DFT results

At the DD-PBE0 level, O-vacancy defect in a-In-Ga-Zn-O of metal composition In:Ga:Zn = 3:1:2 (atomic) (sample of 25 electron-trapping sites, Fermi energy at the conduction band edge) (remark: a learned potential made the glass; not checked against measurements) shows a fraction of sites where charge state 0 has the lowest formation energy of 64 % and a fraction of sites where charge state +2 has the lowest formation energy of 36 %.

According to DD-PBE0, oxygen vacancy in amorphous Ga2O3 (sample of 32 electron-trapping sites, Fermi energy at the conduction band edge) (remark: a learned potential made the glass; not checked against measurements) has a fraction of sites where charge state 0 has the lowest formation energy of 100 %.

According to DD-PBE0, an O vacancy in amorphous InGaZnO4 of low density (4.75 g/cm³) (30 sampled sites that can trap electrons, Fermi level at the conduction band minimum) (remark: a learned potential made the glass; not checked against measurements) has a fraction of sites where charge state 0 has the lowest formation energy of 100 %.

According to HSE06 (relaxed in HSE06), O-vacancy defect in a-In-Ga-Zn-O of metal composition In:Ga:Zn = 1:1:4 (atomic) (sample of 24 electron-trapping sites, Fermi energy at the conduction band edge) (remark: a learned potential made the glass; not checked against measurements) has a fraction of sites where charge state 0 has the lowest formation energy of 54 % and a fraction of sites where charge state +2 has the lowest formation energy of 46 %.

At the DD-PBE0 level, O-vacancy defect in a-In-Ga-Zn-O of metal composition In:Ga:Zn = 2:1:3 (atomic) (sample of 27 electron-trapping sites, Fermi energy at the conduction band edge) (remark: a learned potential made the glass; not checked against measurements) shows a fraction of sites where charge state 0 has the lowest formation energy of 63 % and a fraction of sites where charge state +2 has the lowest formation energy of 37 %.